First-principles data

r2SCAN gives Ca2Ag3Zn5 (P-4m2) an E_f of -0.2 eV/atom.
r2SCAN gives orthorhombic Ti5VCo6 (Immm) an E_f of -0.4 eV/atom.
r²SCAN+rVV10 predicts that K3In3SnBr8 (R-3m) has an E_f of -1.2 eV/atom.
r2SCAN predicts that orthorhombic HfZr2Sb3 (Cmcm) has an E_f of -0.8 eV/atom.
r2SCAN predicts that tetragonal SrFeCoSi2 (I-4m2) has an E_f of -0.3 eV/atom.
r2SCAN predicts that Ba2In3Sn (Pmm2) has an E_f of -0.6 eV/atom.
r2SCAN predicts that monoclinic Ca2Au2Al (C2/m) has an E_f of -0.8 eV/atom.
r²SCAN+rVV10 predicts that C10H18FN7STe (P-1) has an E_f of 0.0 eV/atom.